Simulation summary

SnPd2Mg8 in C2/m, No. 12
functional: DFT (r2SCAN)
average QTAIM charge of Mg: 1.36 e
average QTAIM charge of Pd: -3.99 e
average QTAIM charge of Sn: -2.88 e

Cs2CrTe3O12 in R-3m
functional: hybrid DFT (HSE06)
calculated band gap E_g: 2.3 eV